Simulation summary

Zn2PdTa (P4/mmm), neutral Pd vacancy (V(Pd)), 32-atom supercell, referenced to the pure elements by GGA-PBEsol => formation energy 1.48 eV
cubic perovskite TlMnCl3 (Pm-3m), neutral Li interstitial, 30-atom cell, from the pure elements by GGA-PBEsol (remark: doubtful) => formation energy -0.01 eV